Computed values

| compound | space group | method | ε_2 at 3 eV excluding the intraband (Drude) term | ε_2 at 5 eV excluding the intraband (Drude) term |
|---|---|---|---|---|
| ZrFeCoSi2 | I-4m2 | r2SCAN | 13 | 8.5 |